DFT results

At the DFT (r2SCAN) level, CuHgInTe3 (space group Cm) shows a volumetric mass density of 6.60 g cm⁻³, a formation energy with respect to competing phases of 4 meV/atom, an energy of cohesion of 2.57 eV atom⁻¹ and an electronic DOS g(EF) of 0.00 per eV per atom.